CH3CH(CH3)OH adsorbed on Ru(0001) with a precoverage of 4.9 C2H5 nm⁻², slab area 1.02 × 10⁻¹⁴ cm² per cell by rev-vdW-DF2 (remark: the layer has a lower arrangement that the search missed; the search may have missed a lower arrangement of the layer) => shortest O–Ru bond length between adsorbate and surface 2.38 Å, C–C bond length in the adsorbate 1.52 Å, C–O bond distance in the adsorbate 1.46 Å